Calculated properties

Al0.67Sc0.33N in the flat-layer P6_3/mmc-type hexagonal structure (planarity imposed), 16.7% of cation sites occupied by Gd, cell and ions relaxed to zero stress, single Al24Sc16Gd8N48 SQS cell / r2SCAN (remark: not checked against measurements) / lattice constant a: 3.548 Å / lattice constant c: 4.532 Å